Simulation summary

## In2MgTe4 (space group Ama2)
AM05 results
remark: doubtful: it includes the strain energy of another functional's geometry
formation energy: -0.43 eV/atom

## Pb2Co (space group C2/m)
optB86b-vdW results
remark: doubtful: it includes the strain energy of another functional's geometry
formation energy: 0.29 eV/atom